| Formula | Symmetry | Case | Theory | Remark | Result | lab value |
|---|---|---|---|---|---|---|
| Pt2Ni3 | I4/mmm | (101) surface, 5.3 Å film | PBEsol | doubtful | density of states within about 0.2 eV of the Fermi level 1.775 states/eV per atom | - |
| BaAg3Sb2 | C2/m | - | PBEsol | - | volume 24.9 Å³ per atom | - |
| Fe4Pt3Pd2(001) surface | C2/m | 23.0 Å thin film | r2SCAN | - | density of states within about 0.2 eV of the Fermi level 0.664 states/eV per atom; spin polarisation near the Fermi level -59.66 %; largest spin moment on one atom 3.485 μB | - |
| Al2GeO5 | Cmcm | - | HSE06 | - | lattice constant a 3.572 Å; lattice constant b 9.336 Å; lattice constant c 9.430 Å; density 4.364 g/cm³; mean distance to the nearest neighbour 1.824 Å; shortest distance between two atoms 1.784 Å | - |
| 12H-CdI2 | P-3m1 | sheet, 2 layers | HSEsol | - | calculated band gap 3.27 eV | bulk CdI2 (phase not stated): band gap = 3.48 eV |
| Zn6Cd2SeTe7 | Pmm2 | - | r2SCAN | - | mean electron effective mass 0.12 electron masses | - |
| ScIrCoB2 | I-4m2 | neutral missing B atom, 25-atom supercell, referenced to the pure elements | r2SCAN | - | formation energy 2.55 eV | - |
| Mo2Co3Si4(010) surface | Imm2 | 11.6 Å thin film | PBEsol | - | density of states within about 0.2 eV of the Fermi level 0.407 states/eV per atom | - |
| tavorite-type FeSO4F | C2/c | - | PBEsol | not the ground state | calculated widest gap near the Fermi level 0.404 eV; calculated gap between filled and empty levels 0.404 eV | - |
| ScNb2Si2 | P4/mbm | neutral missing Si atom, periodic cell with 30 atoms | HSE06 | - | density of states within about 0.4 eV of the Fermi level 0.469 states/eV per atom | - |
| SiS2 (silicon disulfide) | - | substitutional Ga impurity at the Si site in a sheet, doped with 6.25% gallium | r2SCAN | - | work function 6.60 eV | - |
| HfTiTe4 | P2/m | ultrathin sheet, layer number N = 1 | r2SCAN+D3(BJ) | doubtful | density of states within about 0.2 eV of the Fermi level 0.279 states/eV per atom | - |